beta-silicon nitride, point defect Au(i), charge -2, spin 1/2, about Cs symmetry, nucleus: Au with 4 Si at 2.54 to 2.68 Å and 7 N at 2.65 to 2.88 Å, part of the defect, 2.68 Å from the atom with the most spin / PBEsol on HSE06 geometries (remark: this charge is never the stable one) / site spin magnetisation (Voronoi-cell integration) 0.086 electrons
monoclinic hafnium oxide, F(O)-Sn(Hf) complex, charge state -1, at the O site coordinated by 3 Hf at 2.04–2.14 Å / r²SCAN (remark: such values missed their lab check) / initial-state O 1s core-level shift (CLS, binding-energy scale) from the perfect lattice for one atom in the shell 2.4 Å from the defect center, ranked 3rd of the shell's 3 site classes by decreasing value -0.64 eV / oxygen 1s initial-state chemical shift in binding energy, referenced to the perfect lattice, for the atom with the 2nd highest value among 3 distinct kinds lying 2.4 Å from the centre of the defect -0.40 eV / oxygen 1s initial-state core-level shift (CLS) in binding energy with respect to the pristine crystal, for the one atom with the highest value among 3 inequivalent types 2.4 Å from the center of the defect -0.31 eV / initial-state shift in O 1s core-electron binding energy (ΔCEBE) from its perfect-crystal value, for a single atom 2.9 Å from the defect center -0.68 eV / O 1s binding energy shift from the defect-free crystal in the initial-state approximation, for one atom 3.1 Å from the defect centre (lower value of 2 site types at this distance) -0.51 eV / initial-state O 1s core-level shift (CLS, binding-energy scale) from pristine bulk for one atom in the shell 3.1 Å from the defect center, higher in value of the shell's 2 site classes -0.11 eV
an isolated pair of neutral Se and La atoms, lowest electronic state found, relative to the separate atoms / scalar-relativistic PBE0 (remark: not checked against measurements) / E_int at R = 0.7 Å 913.4 eV / E_int at R = 0.8 Å 549.4 eV / E_int at R = 0.9 Å 344.7 eV / E_int at R = 1 Å 226.2 eV / E_int at R = 1.1 Å 152.4 eV / E_int at R = 1.2 Å 103.2 eV
a-Al2O3 (7.2 OH/nm²), Cl atom (in C2H6ClSi; bonded to Si) of reacted SiMe2Cl2 (split into C2H6ClSi (on O) and Cl (with no bond to the surface)), θ = 0.90 nm⁻² / r²SCAN+rVV10 (remark: one small patch, and a learned potential made the glass; the surface is metastable, as it has a lower form; other products may be lower) / bond length d(Cl-Si) 2.06 Å / vertical distance above the highest heavy atom of the adsorbate-free surface 2.4 Å
a-SiO2 (4.1 OH/nm²), reaction O-[C3H9Si]* + HfI4 → O-HfI3* + [C3H9Si]I at a full inhibitor layer of (dimethylamino)trimethylsilane (bound by SiMe3(NMe2) + H* → SiC3H9* + C2H7N; 2.8 per nm²), less one molecule per cell,, slab cell with a surface area of 1.45 nm² / r²SCAN+rVV10 (remark: an unconfirmed saddle; one patch of a glass that a learned potential made; the slab has a lower form) / Si–I distance between the reacting atoms in the transition state 3.43 Å / Hf–O distance between the reacting atoms in the transition state 2.09 Å / Si–O distance between the reacting atoms in the transition state 2.41 Å / Hf–I distance between the reacting atoms in the transition state 2.84 Å
amorphous In-Ga-Zn oxide (In:Ga:Zn = 10:1:1), O atom (bonded to 3 In and 1 Ga; 3.79 Å from the defect) at an O vacancy holding one H (charge -1; as H on metal; the missing O was bonded to 4 In; nearest metals In at 1.7 Å, In at 1.9 Å, In at 2.2 Å, In at 3.1 Å and In at 3.7 Å) / HSE06 on r²SCAN geometries (remark: such values missed their lab check; a learned potential made the glass; it may ionize in a larger cell; metals trap two of the electrons, and in HSE06 such forms are almost never as stable as charge +1) / C_Q(¹⁷O) -2.08 MHz
pair of neutral Ru and Pd atoms in vacuum, lowest-energy state found, with respect to the isolated atoms / scalar-relativistic CCSD(T) (remark: not checked against measurements; less sure, as one determinant describes the pair poorly) / E_int at R = 1.5 Å 17.05 eV / E_int at R = 1.8 Å 2.352 eV / E_int at R = 2 Å -0.886 eV / E_int at R = 2.2 Å -1.833 eV
elementary step CO* → C* + O* on NiAl(110) (Al/Ni-terminated) / RPBE//rev-vdW-DF2 / forward barrier Ea,fwd, referenced to the adsorbed reactant 2.04 eV / Ea,app (from the gas-phase reactant) 1.12 eV
aqueous HF + H3PO4 etch step that breaks the Si-O bond of the SiO2 model cluster Si(OH)3-OSi(OH)3, with 3 extra water molecules treated explicitly, 1 mol L⁻¹ preassembled etchant, via an associative pathway / ωB97M-V/SMD//B3LYP-D4 (remark: this method missed its lab check; the change with temperature is unreliable) / free energy of activation ΔG_act (80 °C, max. rise from reactants or any prior minimum) 73.4 kJ mol⁻¹ / log10 of the per-bond transition state theory rate in s⁻¹ at 80 °C with 1 M preformed etchant complex 2.0 / free energy of activation ΔG_act (160 °C, max. rise from reactants or any prior minimum) 93.4 kJ mol⁻¹ / log10 of the per-bond transition state theory rate in s⁻¹ at 160 °C with 1 M preformed etchant complex 1.7
gas-phase ligand-exchange reaction MoO2I2 + Zn(C2H5)2 → MoO2(C2H5)I + Zn(C2H5)I / PBE0-D3(BJ)//ωB97X-D3(BJ) (remark: not checked against measurements) / 298 K activation enthalpy for the singlet channel measured from the separated-reactant asymptote -0.1 kJ mol⁻¹
an O vacancy with added N near the interface of SiO2 on Si3N4, 0.2 Å into the amorphous Si3N4 from interface 1 / HISS (remark: one site in one model; shallow levels aren't counted) / preferred charge state for a Fermi level at the valence band top of amorphous Si3N4 0.00 e / stable charge q with the Fermi energy at the amorphous Si3N4 conduction-band edge -1 e
zinc-blende AlAs (space group F-43m), Br on As's site, with the pure elements as reservoirs / HSE06 (remark: not checked against measurements) / defect formation energy with EF halfway between the VBM and CBM 1.34 eV / equilibrium charge state for a mid-gap Fermi level 2 e / formation energy at the VBM for charge state +2 -0.75 eV / formation energy at the VBM for charge state +1 0.89 eV / formation energy at the VBM for charge state 0 2.70 eV
gaseous MnO2Cl, name: chlorodioxomanganese / ωB97M-V//ωB97X-D3(BJ) (remark: a ground state's spin is unsure; spin-contaminated) / energy change of the cation on relaxation from the neutral geometry -0.16 eV
hydroxylated m-ZrO2(-111), bridging OH coverage 4.5 nm⁻², reaction O-H* + MoCl5 → O-MoCl4* + HCl at a full inhibitor layer of trimethoxy(propyl)silane (bound by Si(nPr)(OMe)3 + H* → SiC5H13O2* + CH4O; 2.3 per nm²), slab cell with a surface area of 1.33 nm² / r²SCAN+rVV10 (remark: not checked against measurements; a product has no bond to the surface, and might desorb; a surface atom is drawn up, over an unknown barrier; other bonds change too) / adsorbed-product state energy with respect to the isolated reactants -0.67 eV / reaction energy between isolated reactants and isolated products -0.03 eV
Ga2O3 in the amorphous phase, O atom (bonded to 3 Ga; 2.81 Å from the defect) at interstitial H (charge -1; as H on metal; nearest metals Ga at 1.6 Å, Ga at 2.4 Å, Ga at 2.6 Å, Ga at 2.9 Å and Ga at 2.9 Å) / LAK on r²SCAN geometries (remark: such values missed their lab check; a learned potential made the glass; the structure isn't a minimum in HSE06; usually not the lowest form at this charge) / C_Q(¹⁷O) 5.57 MHz
F-terminated Si(100)-(2×1) (one F per dimer atom), etch step (*Si)2SnF2 + F2(g) → (*Si)SnF3 + *SiF (F2 breaking the Sn-Si back bond; once the site has reacted with 1 F2; Sn in place of the reacting Si atom), 1.18 nm² slab model / HSE06-D3(BJ)//r²SCAN+rVV10 (remark: not checked against measurements) / energy of the product state with respect to the non-interacting reactants -6.15 eV